Computed values

YAuSi in Pnma, (001) surface, 15.4 Å film by HSE06 -> calculated band gap E_g 0.0 eV
Na6CrFeSi2C2O14 in Pm, no. 6 by r²SCAN+rVV10 (remark: not the ground state) -> magnetic moment 0.3 μB per atom
TiTaWRu in P4mm, no. 99, (110)-oriented surface, 13.3 Å film by mTASK -> calculated band gap E_g 0.0 eV
NiCu2Sn4 in R-3m, (10-11) surface, 10.8 Å film by r²SCAN+rVV10 -> near-Fermi-level density of states (DOS, window half-width ≈ 0.2 eV) 0.386 states/eV per atom
Ir5Co3 in Cmmm, no. 65, Al-on-Co substitution (next to 4 Co and 8 Ir), 1 in 12 by PBEsol+DMFT -> largest long-lived d-shell local moment in the paramagnetic state 0.795 μ_B, maximum short-time (τ = 0) d-shell moment 1.644 μ_B
Pt9CuSn2 in P4/mmm, no. 123, Au-on-Pt substitution (site 4 of 4), 1 in 18 by PBEsol -> substitution energy E_sub 0.3 eV
SnS2 in I41/amd, no. 141 by PBEsol -> lattice parameter a 7.330 Å, unit cell dimension c 10.35 Å
MgLaAu2Zn2 in P-3m1, no. 164 by PBEsol -> ΔE_f -0.6 eV atom⁻¹